{"formula": "iron diarsenide", "sg": "Pnnm", "case": "+3% uniaxial strain along [100], other dimensions held", "xc": "r2SCAN", "energy relative to the unstrained cell [meV/atom]": 13.46, "uniaxial stress, positive in tension [GPa]": 9.412}